At the r2SCAN+rVV10 level, 4H-SiC(000-1), with one H on each top C atom, after replacing 1.0 H per nm² by F (0.98 nm² cell) (remark: from a provisional projection; on the hexagonally stacked one of this polytype's two terraces) shows a mean F-C ICOHP for added F bonded to 1 C of -9.25 eV and an ICOBI-derived mean bond order of F–C bonds formed by added F having 1 C in the first coordination shell of 0.81.